First-principles data

W at the Mo(110)/β-Si3N4(0001) coincidence interface, Γ = 1/1.05 atoms/nm², 15:2 interface supercell, twisted by 19.5°, Si3N4 lattice strained 3.6% and 1.5% | DFT (r2SCAN) (remark: not checked against measurements; an idealized interface, with no sites tried inside the Si3N4; may not be fully relaxed) | free-surface segregation energy from a substitutional site in bulk Mo (negative if bound) (solute on the Mo fracture surface): 0.01 eV
amorphous InGaZnO4 (cooled at 270 K/ps), Zn atom (bonded to 4 O; 3.42 Å from the defect) at interstitial H (charge +1; as a hydroxyl; nearest metals Zn at 2.3 Å, In at 2.6 Å, Ga at 2.6 Å, Zn at 2.7 Å and In at 3.0 Å) | HSE06 on r2SCAN geometries (remark: such values missed their lab check; a learned potential made the glass) | quadrupole coupling C_Q of ⁶⁷Zn: -23.7 MHz
α-cristobalite SiO2(101) surface with 4.9 single silanol groups per nm², Zr atom (in C9H24N3Zr; bonded to 3 N, and to 2 O of the surface) of the adsorbed product of the step O-H* + Zr(NEtMe)4 → O-Zr(NEtMe)3* + HNEtMe, surface concentration Γ = 0.61 nm⁻² | r2SCAN on r2SCAN+rVV10 geometries (remark: the product may have lower forms) | Bader charge of Zr (ground state): 2.44 e | Bader charge of Zr (with the core hole, counting its charge): 2.39 e | adsorbate's gain of Bader electrons with the core hole (which overstates the charge transfer): 0.21
a-Si3N4 slab terminated by NH2 (4.3 nm⁻²) and NH (4.3 nm⁻²), tetrakis(dimethylamido)hafnium adsorbed on a full inhibitor layer of 1,2,4-triazole (bound by triazole + NH2* → C2H2N3* + NH3; 3.4 per nm²), less one molecule per cell,, lateral cell area 1.16 nm², under 10 Pa of gas | transition-state theory on rev-vdW-DF2//r2SCAN+rVV10 (remark: not checked against measurements; one patch of a glass that a learned potential made; the slab has a lower form; with estimated vibrations) | log10 of the equilibrium fractional coverage by the intact molecule, ignoring reactions (250 °C): -8.8
Y in place of Hf paired with a vacancy of O at the 180° domain wall on (100) in polar orthorhombic (Pca21) HfO2, with the tetragonal pattern kept and the polar layers in register, charge +1, defect at (0.5, 0, 0.5) and (0.25, -0.25, 0.25) of the non-polar parent's cell, 3-fold O site, one defect per 51 Å² of wall | HSE06 on r2SCAN+rVV10 geometries (remark: not checked against measurements; the wall slides freely from some places; the fixed cell favours places midway through a step; uncorrected for its images' field, which can attract the wall) | binding energy to the wall (positive if they attract): 0.443 eV
reaction CHC* + O* → C2* + OH* on the Co(0001) surface | RPBE//rev-vdW-DF2 | activation barrier from the separately adsorbed reactants: 1.52 eV
Cu(111) with adsorbed CH2CH2OH | RPBE//rev-vdW-DF2 (remark: the same calculation in rev-vdW-DF2 missed its lab check) | formation energy (against CH4(g), H2O(g) and H2(g)): 3.24 eV
β-gallium oxide, N-N pair (NO–NO), lowest-energy configuration for each charge state | hybrid DFT (HSE06) (remark: the pair may not be bound; its two charges lie on unlike sites or axes; not checked against measurements) | transition level above the valence band top at a hydrostatic volume change of -1.5% (0/-2): 3.709 eV | transition level above the valence band top at a hydrostatic volume change of +1.5% (0/-2): 3.612 eV | transition level above the valence band top at -2% biaxial strain in the (001) plane (0/-2): 3.595 eV | transition level above the valence band top at +2% biaxial strain in the (001) plane (0/-2): 3.601 eV | transition level above the valence band top at -1% strain under uniaxial stress along [100] (0/-2): 3.643 eV | transition level above the valence band top at +1% strain under uniaxial stress along [100] (0/-2): 3.673 eV
gaseous 1-C4F8⁺, doublet, cation of: octafluoro-1-butene | ωB97X-D3(BJ) | zero-point energy: 1.295 eV
bare W(110) surface, reaction Hacac → C5H7O2* + H* (by C-H scission; Hacac = acetylacetone (enol)), lateral cell area 1.13 nm², under 10 Pa of gas | transition-state theory on optB88-vdW//r2SCAN+rVV10 (remark: r2SCAN+rVV10 missed its lab check on sticking probabilities) | log10 of the net rate per site in s⁻¹, ignoring competing reactions (150 °C): 4.4 | log10 of the net rate per site in s⁻¹, ignoring competing reactions (250 °C): 4.4 | log10 of the net rate per site in s⁻¹, ignoring competing reactions (350 °C): 4.3 | log10 of the net rate per site in s⁻¹, ignoring competing reactions (450 °C): 4.3
yttrium rhodium germanide Y2Rh3Ge in R-3m | LAK (remark: not checked against measurements) | Fermi surface area summed over both spins: 22.5 Å⁻² | mean Fermi velocity: 5.23 ×10⁵ m/s | density of states at the Fermi level: 0.519 states/(eV atom)
gaseous Co(tBu-dad), name: (1,4-di-tert-butyl-1,4-diazabutadiene)cobalt | PBE0-D3(BJ)//ωB97X-D3(BJ) (remark: not checked against measurements; a ground state's spin is unsure) | vertical ionization energy: 5.44 eV | adiabatic ionization energy: 5.28 eV | adiabatic electron affinity: 0.94 eV | anion vertical detachment energy: 1.03 eV